Q: What does r2SCAN0 give for F5GaMg (C2221, no. 20)?
A: The electronic dielectric constant is 2.03, the min ω_opt(Γ) is 118 cm^-1 and the highest Γ-point phonon frequency including LO–TO splitting is 684 cm^-1.

Task: estimate the r2SCANh result for O6SbScZn2 (R3, no. 146).
Answer: electronic dielectric constant 4.00, min ω_opt(Γ) 105 cm^-1 and highest Γ-point phonon frequency including LO–TO splitting 750 cm^-1

Q: What does r²SCAN give for O4Rb2W (C2/m, no. 12)?
A: The electronic dielectric constant is 2.54, the frequency of the lowest-lying optical mode is 38 cm^-1 and the highest Γ-point phonon frequency including LO–TO splitting is 938 cm^-1.

Task: estimate the PBE0 result for Al2Ca3O6 (I4/mmm, no. 139).
Answer: electronic dielectric constant 3.23, min ω_opt(Γ) 128 cm^-1 and highest Γ-point phonon frequency including LO–TO splitting 831 cm^-1